interstitial O near the a-Al2O3/a-InGaZnO4 interface, 5.3 Å into the amorphous InGaZnO4 from interface 2, bonded to 1 Ga + 1 O + 1 Zn at charge +2, bonded to 1 Ga + 2 In at charge -2
functional: HISS
remark: one site in one model; shallow levels aren't counted; the defect moves or rebonds away from this site; its depth differs with its charge
stable charge with the Fermi level at the VBM of amorphous InGaZnO4: 2 e
stable charge with the Fermi level at the CBM of amorphous InGaZnO4: -2 e